Calculated properties

Calculations on K$_3$Y$_2$PuO$_6$ (C2/m) with DFT-r2SCAN yield a total magnetic moment per atom of 0.00 μB per atom. Calculations on YMn2AlO2(BO3)2 (Pc, No. 7) with r²SCAN+U yield a total magnetic moment per atom of 0.00 μB per atom.